Y6CP2 (P21/c, no. 14) was studied in DFT (r2SCAN), where its average Bader charge of Y equals 1.14 e, its average Bader charge of C equals -2.39 e and its average Bader charge of P equals -2.22 e.

Within DFT (r2SCAN), Nb6Cr5Al intermetallic (Immm, no. 71) is found to have an average Bader charge of Nb of 0.32 e, an average Bader charge of Cr of -0.36 e and an average Bader charge of Al of -0.13 e.

Rb2Pb(SeO3)2 (R-3m, no. 166) was studied in DFT (r2SCAN), where its average Bader charge of Rb equals 0.88 e, its average Bader charge of Pb equals 1.43 e, its average Bader charge of Se equals 1.94 e and its average Bader charge of O equals -1.18 e.

the lanthanum nickel antimonide La2NiSb (Pnma, no. 62) was studied in r²SCAN+rVV10, where its average Bader charge of La equals 1.25 e, its average Bader charge of Ni equals -0.91 e and its average Bader charge of Sb equals -1.59 e.

Within r²SCAN+rVV10, MnSn2SbSe5 (Cmc21, no. 36) is found to have an average Bader charge of Mn of 1.13 e, an average Bader charge of Sn of 0.93 e, an average Bader charge of Sb of 1.02 e and an average Bader charge of Se of -0.80 e.

Mg3PdPt2In3 intermetallic (P-62m, no. 189) was studied in DFT (r2SCAN), where its average Bader charge of Mg equals 1.60 e, its average Bader charge of Pd equals -1.29 e, its average Bader charge of Pt equals -1.93 e and its average Bader charge of In equals 0.11 e.

Within r²SCAN+rVV10, NaTlBeCl4 (P21/m) is found to have an average Bader charge of Na of 0.89 e, an average Bader charge of Tl of 0.79 e, an average Bader charge of Be of 1.72 e and an average Bader charge of Cl of -0.85 e.

ZnGa2Al9 (P4/mmm) was studied in DFT (r2SCAN), where its average Bader charge of Zn equals -0.61 e, its average Bader charge of Ga equals -0.89 e and its average Bader charge of Al equals 0.27 e.

NbW2 (I4/mmm) was studied in DFT (r2SCAN), where its average Bader charge of Nb equals 0.73 e and its average Bader charge of W equals -0.37 e.

Within DFT (r2SCAN), Mg2NiIr intermetallic (Fm-3m, no. 225) is found to have an average Bader charge of Mg of 1.59 e, an average Bader charge of Ni of -0.78 e and an average Bader charge of Ir of -2.40 e.

the cesium rubidium calcium bromide CsRb2Ca2Br7 (I4/mmm, no. 139) was studied in r²SCAN+rVV10, where its average Bader charge of Cs equals 0.87 e, its average Bader charge of Rb equals 0.88 e, its average Bader charge of Ca equals 1.54 e and its average Bader charge of Br equals -0.82 e.

Within r²SCAN+rVV10, Ba5PtAs2O (Cmc21) is found to have an average Bader charge of Ba of 1.30 e, an average Bader charge of Pt of -1.40 e, an average Bader charge of As of -1.82 e and an average Bader charge of O of -1.44 e.

the niobium sulfide Nb2S3 (P21/m, no. 11) was studied in DFT (r2SCAN), where its average Bader charge of Nb equals 1.54 e and its average Bader charge of S equals -1.03 e.

C10H14MnO12 (C2/c, no. 15) was studied in r²SCAN+U+rVV10, where its average Bader charge of Mn equals 1.62 e, its average Bader charge of H equals 0.40 e, its average Bader charge of C equals 0.78 e and its average Bader charge of O equals -1.25 e.

TlCaIO6 (P-31c, no. 163) was studied in DFT (r2SCAN), where its average Bader charge of Tl equals 1.69 e, its average Bader charge of Ca equals 1.69 e, its average Bader charge of I equals 3.63 e and its average Bader charge of O equals -1.17 e.

Within DFT (r2SCAN), the tungsten iron germanide WFeGe (F-43m, no. 216) is found to have an average Bader charge of W of 0.77 e, an average Bader charge of Fe of -0.53 e and an average Bader charge of Ge of -0.24 e.

Na4Si2S5 (P-1, no. 2) was studied in DFT (r2SCAN), where its average Bader charge of Na equals 0.87 e, its average Bader charge of Si equals 1.99 e and its average Bader charge of S equals -1.49 e.

Within r²SCAN+rVV10, Na3Sc3TeSe8 (R-3m, no. 166) is found to have an average Bader charge of Na of 0.86 e, an average Bader charge of Sc of 1.81 e, an average Bader charge of Te of 0.95 e and an average Bader charge of Se of -1.12 e.

Within r²SCAN+U, the lithium neptunium tin chloride LiNpSn2Cl8 (P-1, no. 2) is found to have an average Bader charge of Li of 0.93 e, an average Bader charge of Np of 2.13 e, an average Bader charge of Sn of 1.36 e and an average Bader charge of Cl of -0.72 e.

Within DFT (r2SCAN), HfTiCu4Al2 (P4/mmm) is found to have an average Bader charge of Hf of 1.47 e, an average Bader charge of Ti of 1.35 e, an average Bader charge of Cu of -1.26 e and an average Bader charge of Al of 1.12 e.

Within r²SCAN+rVV10, C3H7BaN3O3S3 (P21/c, no. 14) is found to have an average Bader charge of Ba of 1.65 e, an average Bader charge of C of 0.82 e, an average Bader charge of O of -1.25 e, an average Bader charge of N of -1.29 e, an average Bader charge of H of 0.58 e and an average Bader charge of S of -0.18 e.

Within DFT (r2SCAN), Hf2ZrIr3 intermetallic (Cmmm, no. 65) is found to have an average Bader charge of Hf of 1.77 e, an average Bader charge of Zr of 1.65 e and an average Bader charge of Ir of -1.73 e.

Cs3As2S4 (C2/c) was studied in r²SCAN+rVV10, where its average Bader charge of Cs equals 0.81 e, its average Bader charge of As equals 0.57 e and its average Bader charge of S equals -0.90 e.

Within DFT (r2SCAN), SrNiHf2N4 (Cmcm) is found to have an average Bader charge of Sr of 1.48 e, an average Bader charge of Ni of 0.74 e, an average Bader charge of Hf of 2.36 e and an average Bader charge of N of -1.73 e.